Crystal & Case & Theory & Remark & Voltage of the top-side vacuum with respect to the bottom-side vacuum at a path length s of 0.38 Å [V] & Voltage of the top-side vacuum with respect to the bottom-side vacuum at a path length s of 0.77 Å [V] & Voltage of the top-side vacuum with respect to the bottom-side vacuum at a path length s of 1.17 Å [V] & Voltage of the top-side vacuum with respect to the bottom-side vacuum at a path length s of 1.55 Å [V] & Voltage of the top-side vacuum with respect to the bottom-side vacuum at a path length s of 1.94 Å [V] & Voltage of the top-side vacuum with respect to the bottom-side vacuum at a path length s of 2.33 Å [V] \\
\hline
AlInSe$_2$Te monolayer (α-In$_2$Se$_3$ type, Se-Al-Te-In-Se bottom to top) & polar form: 4-fold metal down, uniform switching, fixed cell, starting 4-fold down and 6-fold up, s = path length over all atoms & r²SCAN+rVV10 & not checked against measurements & -1.39 & -1.30 & -1.17 & -0.99 & -0.69 & -0.30 \\